* heavily doped GaAs (F-43m) with 3.12% substitution of Ga by Sn ([Sn] = 6.9×10²⁰ cm⁻³), neutral dopants on a regular lattice, r2SCAN cell of the dopant-free crystal, SOC off: HSE06 on r2SCAN geometries (remark: not checked against measurements) number of delocalised electrons contributed per dopant 1, computed forbidden energy gap of the dopant-free host 1.304 eV
* Nb-substituted SnO2 (P42/mnm, Sn-site dopant fraction x = 4.17%, N_Nb = 1.1×10²¹ cm⁻³), neutral dopants on a regular lattice, r2SCAN cell of the dopant-free crystal, SOC off: r2SCAN (remark: not checked against measurements; one dopant per cell can't show mixed charge states; dopant states pin the Fermi level, so the carrier count is an estimate) number of delocalised electrons contributed per dopant 0.29
* SiGe (F-43m) with P on 0.926% of the Ge sites (2.2×10²⁰ cm⁻³), ordered alloy, periodic array of neutral dopants, at the undoped r2SCAN lattice, no spin-orbit coupling: r2SCAN (remark: not checked against measurements) number of delocalised electrons contributed per dopant 1
* heavily doped SiGe (F-43m) with 1.56% substitution of Si by P ([P] = 3.7×10²⁰ cm⁻³), ordered alloy phase, periodic dopants in the neutral charge state, undoped r2SCAN lattice vectors, spin-orbit effects omitted: r2SCAN (remark: not checked against measurements) number of delocalised electrons contributed per dopant 1
* P42/mnm SnO2 containing 5.7×10²⁰ Ta atoms/cm³ in place of 2.08% of the Sn atoms, neutral dopants on a regular lattice, r2SCAN cell of the dopant-free crystal, SOC off: LAK on r2SCAN geometries (remark: not checked against measurements) number of delocalised electrons contributed per dopant 1
* germanium-doped R3m InGaZnO4 with a dopant concentration of 1.4×10²¹ cm⁻³ (11.1% of the zinc sites), crystal with separate Ga and Zn layers, neutral dopants in a periodic supercell, undoped r2SCAN lattice parameters, without SOC: TASK on r2SCAN geometries (remark: not checked against measurements) number of delocalised electrons contributed per dopant 2
* arsenic-doped 4H-SiC (P6_3mc) containing 1.3×10²¹ cm⁻³ of substitutional As_Si (2.78% of that sublattice), neutral dopant in a periodic supercell, quasi-cubic site with 4 C neighbors, undoped r2SCAN lattice parameters, 3m site symmetry, without SOC: TASK on r2SCAN geometries (remark: not checked against measurements; another form is close in energy, and other methods may prefer it) number of delocalised electrons contributed per dopant 1
* heavily doped InP (F-43m) with 3.12% substitution of P by S ([S] = 6.1×10²⁰ cm⁻³), neutral dopants in a periodic supercell, lattice constants fixed at the undoped r2SCAN+rVV10 values, without SOC: TASK on r2SCAN geometries (remark: not checked against measurements) number of delocalised electrons contributed per dopant 1
* InGaZnO4 (R3m) with Ta on 6.25% of the In sites (7.7×10²⁰ cm⁻³), crystal with Ga and Zn in separate layers, periodic array of neutral dopants, at the undoped r2SCAN lattice, no spin-orbit coupling: TASK on r2SCAN geometries (remark: not checked against measurements) number of delocalised electrons contributed per dopant 2
* nitrogen-doped 4H-SiC (P6_3mc) containing 1.3×10²¹ cm⁻³ of substitutional N_C (2.78% of that sublattice), uncharged dopants in a regular array, each on a hexagonal site next to 4 silicon atoms, r2SCAN lattice as before doping, 3m symmetry at the dopant, SOC ignored: LAK on r2SCAN geometries (remark: not checked against measurements; another form is close in energy, and other methods may prefer it) number of delocalised electrons contributed per dopant 1
* 4H-SiC (space group P6₃mc) with 1.56% of the C atoms replaced by As (7.6×10²⁰ cm⁻³), uncharged dopants in a regular array, each on a hexagonal site next to 4 silicon atoms, r2SCAN lattice as before doping, 3m symmetry at the dopant, SOC ignored: LAK on r2SCAN geometries (remark: not checked against measurements; another form is close in energy, and other methods may prefer it) number of delocalised electrons contributed per dopant 1
* InGaZnO4 (R3m) with Nb on 11.1% of the Zn sites (1.4×10²¹ cm⁻³), crystal with Ga and Zn in separate layers, periodic array of neutral dopants, at the undoped r2SCAN lattice, no spin-orbit coupling: LAK on r2SCAN geometries (remark: not checked against measurements; one dopant per cell can't show mixed charge states) number of delocalised electrons contributed per dopant 1
* InAs:S (F-43m, [S] = 1.1×10²¹ cm⁻³, 6.25% of the As sublattice), neutral dopants in a periodic supercell, lattice constants fixed at the undoped r2SCAN+rVV10 values, without SOC: LAK on r2SCAN geometries (remark: not checked against measurements) number of delocalised electrons contributed per dopant 1
* ZnO (P63mc) with Si on 1.39% of the Zn sites (5.9×10²⁰ cm⁻³), periodic array of neutral dopants, at the undoped r2SCAN lattice, no spin-orbit coupling: r2SCAN (remark: not checked against measurements) number of delocalised electrons contributed per dopant 2
* F-substituted SnO2 (P42/mnm, O-site dopant fraction x = 3.12%, N_F = 1.7×10²¹ cm⁻³), neutral dopants on a regular lattice, r2SCAN cell of the dopant-free crystal, SOC off: LAK on r2SCAN geometries (remark: not checked against measurements) number of delocalised electrons contributed per dopant 1
* InGaZnO4 (R3m) with Zr on 6.25% of the Zn sites (7.7×10²⁰ cm⁻³), crystal with Ga and Zn in separate layers, periodic array of neutral dopants, at the undoped r2SCAN lattice, no spin-orbit coupling: r2SCAN (remark: not checked against measurements) number of delocalised electrons contributed per dopant 2
* Si3Ge (P-4m2) with P on 6.25% of the Ge sites (7.5×10²⁰ cm⁻³), ordered alloy, periodic array of neutral dopants, at the undoped r2SCAN lattice, no spin-orbit coupling: LAK on r2SCAN geometries (remark: not checked against measurements) number of delocalised electrons contributed per dopant 1
* ZnO (P63mc) at a doping level of 1.2×10²¹ cm⁻³ (2.78% substitution of Zn by Ti), neutral dopants on a regular lattice, r2SCAN cell of the dopant-free crystal, SOC off: r2SCAN (remark: not checked against measurements; one dopant per cell can't show mixed charge states) number of delocalised electrons contributed per dopant 2
* InAs:Te (F-43m, [Te] = 1.1×10²¹ cm⁻³, 6.25% of the As sublattice), neutral dopants in a periodic supercell, lattice constants fixed at the undoped r2SCAN+rVV10 values, without SOC: r2SCAN (remark: not checked against measurements) number of delocalised electrons contributed per dopant 1
* ZnO (P63mc) at a doping level of 2.6×10²¹ cm⁻³ (6.25% substitution of Zn by Zr), neutral dopants on a regular lattice, r2SCAN cell of the dopant-free crystal, SOC off: LAK on r2SCAN geometries (remark: not checked against measurements) number of delocalised electrons contributed per dopant 2
* ZnO (P63mc) at a doping level of 1.2×10²¹ cm⁻³ (2.78% substitution of O by I), neutral dopants on a regular lattice, r2SCAN cell of the dopant-free crystal, SOC off: r2SCAN (remark: not checked against measurements) number of delocalised electrons contributed per dopant 1
* SiGe (F-43m) with Bi on 3.12% of the Ge sites (7.3×10²⁰ cm⁻³), ordered alloy, periodic array of neutral dopants, at the undoped r2SCAN lattice, no spin-orbit coupling: TASK on r2SCAN geometries (remark: not checked against measurements) number of delocalised electrons contributed per dopant 1
* ZnO (P63mc) at a doping level of 1.2×10²¹ cm⁻³ (2.78% substitution of Zn by Al), neutral dopants on a regular lattice, r2SCAN cell of the dopant-free crystal, SOC off: LAK on r2SCAN geometries (remark: not checked against measurements) number of delocalised electrons contributed per dopant 1
* Sb-substituted SnO2 (P42/mnm, Sn-site dopant fraction x = 4.17%, N_Sb = 1.1×10²¹ cm⁻³), neutral dopants on a regular lattice, r2SCAN cell of the dopant-free crystal, SOC off: LAK on r2SCAN geometries (remark: not checked against measurements) number of delocalised electrons contributed per dopant 1